DFT results

According to HSE06 hybrid DFT, Na on Nb's site in B-Nb2O5 (space group C2/c) (remark: this charge state isn't settled) has a nearest-neighbour Na–O distance, charge state +4 of 2.16 Å, a Na off-site displacement, q = +4 of 0.07 Å, a nearest-neighbour Na–O distance, charge state +1 of 2.17 Å, a Na off-site displacement, q = +1 of 0.31 Å, a nearest-neighbour Na–O distance, charge state 0 of 2.19 Å and a Na off-site displacement, q = 0 of 0.20 Å.

At the DFT (PBEsol) level, a free-standing 1 nm thick (111) film of Ni (space group Fm-3m) (5 atomic layers) shows a Fermi-level DOS per atom of 1.75 states/(eV atom).

According to r²SCAN+rVV10//rev-vdW-DF2, the decomposition of Si3H8* to SiH3SiH2* + SiH3* on amidinate-covered Co/Si-terminated CoSi(100) at 1.3 iPr-amd/nm² (1.56 nm² cell, iPr-amd: N,N'-diisopropylacetamidinate) (remark: not checked against measurements; an adsorbate has partly split; an adsorbed state may be short-lived; it may split as it lands; the slab's lower magnetic state isn't used) has an energy change of the surface reaction, each species adsorbed on its own of -0.95 eV.

At the r²SCAN with semicore states level, a Ga atom (bonded to 4 O at 1.81 to 1.94 Å) in amorphous In-Ga-Zn oxide (In:Ga:Zn = 3:1:1) (defect-free, quenched sample 7) (remark: such values missed their lab check; a learned potential made the glass) shows a ⁷¹Ga quadrupole coupling C_Q (eQV_zz/h) of 29.1 MHz.